crystal	space group	theory	remark	result
Y4RhAl12	Im-3m	DFT (r2SCAN)	-	mean Bader atomic volume of yttrium 15.9 Å^3; mean Bader atomic volume of rhodium 33.5 Å^3; mean Bader atomic volume of aluminum 18.5 Å^3
MgZn2S3	Imm2	r2SCAN shifted to the HSE06 gap	-	zero-frequency electronic refractive index 2.17; high-frequency dielectric constant 4.72; refractive index at 589 nm 2.25; zero-frequency electronic birefringence Δn(0) 0.010; birefringence (λ = 589 nm) 0.012; Abbe number V_d 21
Rb2NaGaSb2	Ibam	r2SCAN+rVV10 shifted to the HSE06 gap	-	zero-frequency electronic refractive index 2.81; high-frequency dielectric constant 7.91; refractive index at 589 nm 3.39; zero-frequency electronic birefringence Δn(0) 0.245; birefringence (λ = 589 nm) 0.398; E_onset (direct absorption, α = 1/μm) 1.59 eV
TbCd2	P6/mmm	DFT (r2SCAN)	metallic, and in good metals electrons carry most of the heat	B/G ratio 1.77; longitudinal elastic wave velocity (v_l) 3.52 km s⁻¹; transverse wave speed c_T 2.00 km s⁻¹; mean acoustic wave velocity 2.23 km s⁻¹; θ_Debye 229 K; amorphous limit of the lattice thermal conductivity 0.50 W/mK